{"compound": "gaseous CHClI2", "system": "name: chlorodiiodomethane", "method": "ωB97X-D3(BJ)", "I–C–I valence angle [degrees]": 111}
{"compound": "gaseous CHBrI2", "system": "name: bromodiiodomethane", "method": "ωB97X-D3(BJ)", "I–C–I valence angle [degrees]": 112}
{"compound": "gaseous CHFI2", "system": "name: fluorodiiodomethane", "method": "ωB97X-D3(BJ)", "I–C–I valence angle [degrees]": 112}